Computed values

Calculations on Al4SiC4 (#186) with r2SCAN yield a splitting of the top two valence bands of 0.00 eV.

Calculations on K2ReOBr5 (I4mm) with r²SCAN+rVV10 yield a splitting of the top two valence bands of 0.81 eV.